First-principles data

AlZrGe [Cmcm, No. 63] by r²SCAN → theoretical VBM–CBM gap 0.00 eV
MoAgCs2Cl6 [Fm-3m, No. 225] by PBE → theoretical VBM–CBM gap 0.94 eV